Simulation summary

crystal, symmetry, system, method, remark, cleaving energy [J m-2]
dibismuth tritelluride (Bi2Te3), R-3m, "sheet, 1 monolayer", PBE+D3(BJ), -, 0.47
TiSnS2Se2, Cm, "sheet, 3L", DFT (LDA), doubtful: it includes the strain energy of another functional's geometry, 0.17
boron nitride (BN), Fmm2, "sheet, 1 monolayer", DFT (LDA), -, 0.31
WMoS2Te2, Cm, "sheet, 1 monolayer", PET-OMAD-S+D3(BJ) (machine-learned potential), -, 0.84
ZrTiSe3Te, Pm, "sheet, 2L", PBE+D3(BJ), -, 0.53
HfSSe, P-3m1, "sheet, 1 monolayer", SevenNet-l3i5+D3(BJ) (machine-learned potential), -, 0.41
FeOCl-type titanium nitride iodide, -, "sheet, 1 monolayer", PBE+D3(BJ), -, 0.32
barium tin tetrafluoride (BaSnF4), P4/nmm, "sheet, 1 monolayer", PBE+D3(BJ), -, 0.27